formula; symmetry; system; theory; remark; result
LaYAl₂; Amm2; -; LAK; -; "density of states within about 0.2 eV of the Fermi level 0.665 states/eV per atom; mean Fermi velocity 2.618 10⁵ m/s"
PtAg3; Pm-3m; +1% biaxial strain in the (111) plane; DFT-HSE06; without LO-TO splitting; highest zone-center phonon frequency 169 cm⁻¹
CaBi2HfO6; R3; -2.4% biaxial strain in the (0001) plane; DFT-PBEsol; -; "energy relative to the unstrained cell 12.53 meV/atom; mean in-plane stress, positive in tension -5.749 GPa"
BeCd2HgSe4; Pmm2; -; DFT-PBEsol; -; bulk modulus 55 GPa
Sc2S; P63mc; -; DFT-r2SCAN; -; "lattice constant a 3.542 Å; lattice constant c 11.43 Å; density 3.261 g/cm³; mean distance to the nearest neighbour 2.551 Å"
CaZnLaAg; P4mm; -; PET-OMat-S (machine-learned potential); -; volume 26.6 Å³ per atom
CuIn; P6₃/mmc; +1.5% strain applied along the [1-100] axis; MACE-MPA-0 (machine-learned potential); -; "energy relative to the unstrained cell 0.237 meV/atom; uniaxial stress, positive in tension 0.245 GPa"
Pd₅Sn₇; I4mm; -; SG4; -; formation energy -0.51 eV per atom
Sr₄PtAu; P4/mmm; -; DFT-PBEsol; -; bulk modulus 31 GPa
Cs₂RbKS₂; P-4m2; -; DFT-PBEsol; -; "elastic constant C44 4.33 GPa; highest zone-centre vibration of the computed cell 177.9 cm⁻¹; energy of mixing from Rb3KS2 and Cs3KS2 in the P-4m2 structure 8.552 meV/atom; Poisson's ratio (Hill average) 0.340; longitudinal speed of sound in a polycrystal 2.802 km/s; transverse speed of sound in a polycrystal 1.379 km/s"
VN2F4; P-1; -; DFT-PBEsol; -; net magnetic moment 0.14 μB per atom
PdPtTe₂; C2/m; -; PET-MAD-S 1.6 (machine-learned potential); -; "highest zone-centre vibration of the computed cell 154.2 cm⁻¹; energy of mixing from PdTe and PtTe in the P63/mmc structure -22.10 meV/atom"
RhClBr₂; C2/m; -; SCAN+rVV10; -; mean electron effective mass 1.19 electron masses
AgCuO₂; Pmna; -; MACE-MPA-0 (machine-learned potential); -; formation energy -0.48 eV per atom
RhGeO₄; Cmmm; -; DFT-HSE06; -; formation energy -1.14 eV per atom
MgHg₂Zn₄O₇; R3m; -; DFT-HSE06; -; theoretical band gap 0.65 eV